Crystal & Space group & Method & Remark & C$_{11}$ [GPa] & C$_{12}$ [GPa] & C$_{13}$ [GPa] & C$_{33}$ [GPa] & C$_{44}$ [GPa] \\
\hline
MgPb$_2$HgSe$_4$ & I$\bar{4}$2m & PET-OMat-S (machine-learned potential) & doubtful: the cell is unstable against strain in DFT & 39.12 & 31.32 & 32.63 & 45.63 & -13.49 \\
Ba2RhNi & R3m & PET-OMat-S (machine-learned potential) & - & 60.75 & 20.74 & -0.06 & -0.21 & -0.02 \\